Simulation summary

PBEsol predicts that AuGaAlP3 [P3m1] has a near-Fermi-level density of states (DOS, window half-width ≈ 0.2 eV) of 0.324 states/eV per atom.

PBE gives Au$_3$NiSn$_4$ [P2/m, No. 10] a near-Fermi-level density of states (DOS, window half-width ≈ 0.2 eV) of 0.392 states/eV per atom.

r2SCAN predicts that gamma-TiCu has a near-Fermi-level density of states (DOS, window half-width ≈ 0.2 eV) of 0.578 states/eV per atom and an average v$_F$ of 3.746 10⁵ m/s.

LDA predicts that niobium nitride [F-43m, No. 216] (keeping the HfN lattice) has a near-Fermi-level density of states (DOS, window half-width ≈ 0.2 eV) of 0.743 states/eV per atom.

r2SCAN gives WRuN$_2$ [P6$_3$/mmc, No. 194] a near-Fermi-level density of states (DOS, window half-width ≈ 0.2 eV) of 0.726 states/eV per atom.

PBE+rVV10L gives LuNbSe$_4$ [P-6m2, No. 187] (-1% equibiaxial strain in (0001)) a near-Fermi-level density of states (DOS, window half-width ≈ 0.2 eV) of 1.013 states/eV per atom.

LDA gives Li$_2$TaOsO$_6$ [R3, No. 146] a near-Fermi-level density of states (DOS, window half-width ≈ 0.2 eV) of 0.527 states/eV per atom, a degree of spin polarisation around E$_F$ of 31.32 % and a largest local magnetic moment (spin contribution) of 0.992 μB.

RPBE gives TaCoTi [P3m1] (on the lattice of TaCoMo) a near-Fermi-level density of states (DOS, window half-width ≈ 0.2 eV) of 1.420 states/eV per atom, an average v$_F$ of 2.301 10⁵ m/s, a degree of spin polarisation around E$_F$ of 24.69 % and a largest local magnetic moment (spin contribution) of 0.916 μB.

PBEsol predicts that YRe2SiC [Cmcm] has a near-Fermi-level density of states (DOS, window half-width ≈ 0.2 eV) of 0.436 states/eV per atom.

LDA predicts that CuGaF$_2$Cl$_2$ [P4mm, No. 99] (keeping the CuInF$_2$Cl$_2$ lattice) (remark: doubtful: it relaxed to a cell whose proportions differ from the given one's by over 8%) has a near-Fermi-level density of states (DOS, window half-width ≈ 0.2 eV) of 0.281 states/eV per atom.

PBEsol gives HfVN$_2$ [P-6m2, No. 187] a near-Fermi-level density of states (DOS, window half-width ≈ 0.2 eV) of 0.433 states/eV per atom, an average v$_F$ of 3.343 10⁵ m/s, a Voigt–Reuss–Hill shear modulus of 157.4 GPa, a polycrystalline Young's modulus (Hill) of 401.5 GPa, an elastic modulus C$_{11}$ of 512.2 GPa and an elastic modulus C$_{12}$ of 184.6 GPa.

LDA gives ZrTiSi$_2$ [Pmc2$_1$, No. 26] (ε_[001] = +1%, uniaxial) a near-Fermi-level density of states (DOS, window half-width ≈ 0.2 eV) of 0.318 states/eV per atom.

LDA gives LiLaCdSb$_2$ [Pmmm, No. 47] (under an applied pressure of 5 GPa) a near-Fermi-level density of states (DOS, window half-width ≈ 0.2 eV) of 0.371 states/eV per atom.

r2SCAN gives BaScInSi2 [Cmmm] (-2.4% biaxial strain in the (001) plane) a near-Fermi-level density of states (DOS, window half-width ≈ 0.2 eV) of 0.508 states/eV per atom.

PBE gives InCuO [Cmme, No. 67] (under an applied pressure of 6 GPa) (remark: doubtful) a near-Fermi-level density of states (DOS, window half-width ≈ 0.2 eV) of 0.142 states/eV per atom.

LDA predicts that InB$_3$N$_2$As$_2$ [P3m1, No. 156] (keeping the GaB$_3$N$_2$As$_2$ lattice) has a near-Fermi-level density of states (DOS, window half-width ≈ 0.2 eV) of 0.182 states/eV per atom.

PBE gives PbGe$_3$ [P-4m2, No. 115] (keeping the SnGe$_3$ lattice) a near-Fermi-level density of states (DOS, window half-width ≈ 0.2 eV) of 0.114 states/eV per atom.

r2SCAN gives WHfSSe$_3$ [P3m1, No. 156] (keeping the WMoSSe$_3$ lattice) a near-Fermi-level density of states (DOS, window half-width ≈ 0.2 eV) of 0.185 states/eV per atom.

PBE predicts that CrB-type strontium monosilicide [Cmcm, No. 63] (+1.2% equibiaxial strain in (100)) has a near-Fermi-level density of states (DOS, window half-width ≈ 0.2 eV) of 0.375 states/eV per atom, a strain energy E$_s$ of 2.099 meV/atom and a mean in-plane stress σ$_∥$ (positive = tensile) of 0.986 GPa.

PBE gives MnFeNi$_6$ [P4/mmm, No. 123] a near-Fermi-level density of states (DOS, window half-width ≈ 0.2 eV) of 0.706 states/eV per atom, a degree of spin polarisation around E$_F$ of -39.75 % and a largest local magnetic moment (spin contribution) of 3.241 μB.

r2SCAN+rVV10 predicts that SnWSeTe$_3$ [P3m1, No. 156] has a near-Fermi-level density of states (DOS, window half-width ≈ 0.2 eV) of 0.363 states/eV per atom.

rSCAN gives Ni [Fm-3m] a near-Fermi-level density of states (DOS, window half-width ≈ 0.2 eV) of 1.276 states/eV per atom, an average v$_F$ of 3.443 10⁵ m/s, a degree of spin polarisation around E$_F$ of -77.35 % and a largest local magnetic moment (spin contribution) of 0.822 μB. Experiment gives Ni (Fm-3m) an ordered moment of 0.6 μB (fcc, for Ni, 0 K, neutron diffraction).

PBEsol predicts that Ni2Cu [I4/mmm] (+1% biaxial strain in the (001) plane) has a near-Fermi-level density of states (DOS, window half-width ≈ 0.2 eV) of 1.412 states/eV per atom, an average v$_F$ of 2.246 10⁵ m/s, a degree of spin polarisation around E$_F$ of -70.80 %, a largest local magnetic moment (spin contribution) of 0.464 μB, a strain energy E$_s$ of 1.282 meV/atom and a mean in-plane stress σ$_∥$ (positive = tensile) of 1.948 GPa.

PBE+U predicts that neodymium monoselenide [Fm-3m, No. 225] (keeping the NdTe lattice) has a near-Fermi-level density of states (DOS, window half-width ≈ 0.2 eV) of 0.089 states/eV per atom, a degree of spin polarisation around E$_F$ of 97.44 % and a largest local magnetic moment (spin contribution) of 3.846 μB. Measurements on unstrained NdSe (cubic, Fm-3m) find an ordered moment of 1.57 μB (for Nd, 4.2 K).